Simulation summary

reaction H2* → 2 H* on Ru(0001) precovered with 2.0 tmm per nm², 1.02 nm² cell, tmm: trimethylenemethane by r2SCAN+rVV10//rev-vdW-DF2 (remark: not checked against measurements) -> reaction energy (each species adsorbed separately) -0.89 eV